| Crystal | System | Functional | Remark | log10 θ_eq of the intact molecule at 250 °C, neglecting reactions |
|---|---|---|---|---|
| Cu(100), with half a layer of Cl in fourfold hollows (c(2×2)) | H2 adsorbed, in-plane cell area 1.01 nm², pressure of the gas 10 Pa | transition-state theory on optB88-vdW//r²SCAN+rVV10 | not checked against measurements | -6.5 |
| methylated a-SiO2 (SiOCH model) with 2.8 Si-CH3 and 1.4 OH per nm² | (tert-butyl)(dimethylamino)dimethylsilane adsorbed, in-plane cell area 1.45 nm², pressure of the gas 10 Pa | transition-state theory on optB88-vdW//r²SCAN+rVV10 | not checked against measurements; one patch of a glass that a learned potential made; the slab may have a lower form | -5.6 |